When a Si atom occupying a Ga lattice site complexed with the O self-interstitial (Si_{Ga}–O_{i}) in InGaZnO4 in P2/m (no cation disorder, lowest-energy defect geometry at each charge) is calculated with HSEsol (remark: not checked against measurements), the Ω_rel for q = +1 with EF at the valence-band maximum is 5.3 Å3, the defect relaxation volume in charge state +1 at EF = E_CBM is 9.0 Å3, the biaxial strain coefficient of the formation energy ((001) plane, tensile strain positive) in charge state +1, Fermi energy at the valence-band maximum is 78 meV/% and the formation energy strain slope, uniaxial tension ∥ [100], q = +1, EF − E_VBM = 0 is -18 meV/%.
When the reaction In-O + H2O → In-OH + H-O of one molecule with one In-O bond in a-In2O3 (lowest located in a site search for this bond type) is calculated with PBE0-D3(BJ) on r2SCAN+rVV10 geometries (remark: the same calculation in r2SCAN+rVV10 missed its lab check on reaction energies; a learned potential made the glass; the search is unsure in glasses with a metal; the attacked bond doesn't fully break), the energy of the product minus that of the free molecule plus the empty glass is -0.75 eV.
We ran DFT (r2SCAN) on a Si atom occupying a Ga lattice site complexed with an As vacancy (Si_{Ga}–V_{As}) in cubic GaAs (total magnetic moment 0 μB for q = 0 and 1 μB for q = -1) (remark: the same atoms are lower as another defect; such values missed their lab check) and found that its relaxation energy in charge state 0, from the equilibrium geometry of charge state -1 is 0.30 eV and its relaxation energy in charge state -1, from the equilibrium geometry of charge state 0 is 0.47 eV.
We ran PBEsol on HSE06 geometries on Al on Si's site next to interstitial Cu in α-quartz SiO2 in P3221 (charge -1, spin 1/2, about C2 symmetry, nucleus: Cu with 2 O at 2.07 Å and 1 Si at 2.30 Å, part of the defect and with the most spin) (remark: this charge is never the stable one) and found that its spin density integrated over the atom's Voronoi cell is 0.328 electrons.
We ran transition-state theory on rev-vdW-DF2//r2SCAN+rVV10 on bis(ethylbenzene)molybdenum adsorbed on a full inhibitor layer of acetic acid (bound by AcOH + NH2* → C2H3O2* + NH3; 4.3 per nm²), less one molecule per cell, on a-Si3N4 with 4.3 NH2/nm² and 4.3 NH/nm² (1.16 nm² periodic slab model) (remark: not checked against measurements; one patch of a glass that a learned potential made; the slab has a lower form; with estimated vibrations) and found that its activation energy of non-dissociative desorption at 250 °C (Arrhenius) is 0.79 eV, its log10 of the rate coefficient for molecular desorption in s⁻¹ at 150 °C is 9.1, its log10 of the rate coefficient for molecular desorption in s⁻¹ at 250 °C is 10.9 and its log10 of the rate coefficient for molecular desorption in s⁻¹ at 350 °C is 12.1.
We ran DFT (r2SCAN) on a Ga atom (neighbours O at 1.90, 1.90, 1.92 and 1.98 Å; H at 1.67 Å; nearest metal Ga at 2.74 Å; 1.67 Å from the defect) at an O vacancy holding two H (charge 0; as two H on metals; the missing O was bonded to 4 Ga; nearest metals Ga at 1.8 Å, Ga at 2.1 Å, Ga at 2.2 Å, Ga at 2.3 Å and Ga at 3.2 Å) in amorphous Ga2O3 (remark: such values missed their lab check; a learned potential made the glass) and found that its ⁷¹Ga quadrupole coupling C_Q (eQV_zz/h) is 12.1 MHz and its quadrupole asymmetry parameter η is 0.49.
When the first transition state in the aqueous cleavage of the Si-Cl bond of Si(OSiH3)3-Cl (a cluster model of SiO2 with leftover Cl) by water (helped by HF) (3 further explicit waters, etchant at 1 mol/L, associative path; at this point: Si-O forms) is calculated with B3LYP-D4/C-PCM, the Si(central)–Cl(leaving) bond length is 2.160 Å, the imaginary frequency magnitude is 137 1/cm, the forming Si–O bond distance is 2.329 Å and the entering group–reaction centre–leaving group angle is 178 deg.
When a two-atom system of uncharged N and As in free space (different orbitals for different spins, lowest state found) is calculated with scalar-relativistic r2SCAN, the net number of unpaired electrons at 1 Å is 0.00, the net number of unpaired electrons at 1.1 Å is 0.00, the net number of unpaired electrons at 1.2 Å is 0.00, the net number of unpaired electrons at 1.3 Å is 0.00, the net number of unpaired electrons at 1.4 Å is 0.00 and the net number of unpaired electrons at 1.5 Å is 0.00.
We ran transition-state theory with Eckart tunneling on ωB97M-V//ωB97X-D3(BJ) on the gas-phase reaction HfCp2Cl2 + SiH3OH → Hf(OSiH3)Cp2Cl + HCl (second reactant: a molecular model of a lone silanol, in its smallest model; surface modeled: silica) (remark: not checked against measurements) and found that its log10 of the per-collision reaction probability at 100 °C in the high-pressure limit is -6.7, its log10 of the per-collision reaction probability at 200 °C in the high-pressure limit is -6.5, its log10 of the per-collision reaction probability at 300 °C in the high-pressure limit is -6.4 and its log10 of the per-collision reaction probability at 400 °C in the high-pressure limit is -6.3.
When a neutral Al atom on Ga's site in clean GaAs(110) surface (1.35 nm² simulation cell) is calculated with r2SCAN+rVV10 (remark: this method missed its lab check), the segregation energy, 6th atomic layer → first (top) atomic layer (negative = favourable) is 0.20 eV, the 6th-to-2nd-layer segregation energy, negative when segregation is favoured is -0.03 eV, the ΔE_seg from layer 6 to layer 3, negative when the atom prefers layer 3 is 0.01 eV and the E_seg(6→4), negative = favourable is 0.00 eV.
We ran LAK on r2SCAN geometries on a Ga atom (with a share of the trapped electrons; neighbours O at 1.90, 1.98, 2.01 and 2.11 Å; nearest metal Ga at 2.61 Å; 1.56 Å from the defect) at an O vacancy (charge 0; the missing O was bonded to 3 Ga; nearest metals Ga at 1.4 Å, Ga at 1.6 Å, Ga at 2.3 Å, Ga at 3.4 Å and Zn at 3.4 Å) in a-Ga-Zn-O (cation ratio Ga:Zn = 2:1) (remark: such values missed their lab check; a learned potential made the glass) and found that its ⁷¹Ga quadrupole coupling C_Q (eQV_zz/h) is -11.5 MHz and its quadrupole asymmetry parameter η is 0.47.
When gaseous RhOCl2 (name: dichlorooxorhodium) is calculated with ωB97X-D3(BJ), the zero-point vibrational energy (ZPVE) is 0.145 eV.